MgGaTi(PO4)3 in R3c / r²SCAN+U / calculated minimum direct energy gap: 3.24 eV / bandgap calculated with spin–orbit coupling (SOC): 3.24 eV
As4 La3 Ni4 in #71 / r²SCAN / E$_{form}$: -1.05 eV/atom
A-site-ordered perovskite Fe$_{4}$Cu$_{3}$NdO$_{12}$, gap: HSE06, wavelength: 589, thickness: 50 / r²SCAN+U with independent particles and HSE06's gap, where absorption reaches 1 per μm / absorption onset (α = 1 μm⁻¹): 2.08 eV
Mn3 Rh13 in #229, double counting: fixed, bands: r2scan, kelvin: 600 / r²SCAN+DMFT at 600 K with a fixed double counting, paramagnetic, with an assumed rate for phonons / DMFT resistivity at 600 K: 32.1 micro-ohm cm / paramagnetic DMFT Seebeck coefficient at 600 K: -2 μV/K
Ag1 In1 Te4 Zn2 in #121 / PBEsol, with the gap widened to HSE06's / electronic dielectric constant with a scissor shift to the HSE06 band gap: 8.4 / static relative permittivity ε$_{r}$ with the bandgap opened to match HSE06: 11.0
As2 B1 Ba1 K1 O8 in #9 / r²SCAN / atomic volume: 15.6 Å3/atom
Ge6 Rh7 Sc4 in #229 / r²SCAN / magnetization M: 0.00 Bohr magnetons per atom
P2 Se6 Sn1 in #146 / optB86b-vdW / E$_{form}$: -0.14 eV/atom